* trigonal WAlScO6 (P312): HISS calculated minimum direct band gap 5.090 eV
* rock-salt BaTe, -1.5% biaxial strain in the (001) plane: LDA E_strain 6.239 meV/atom, average in-plane stress (tensile positive) -1.728 GPa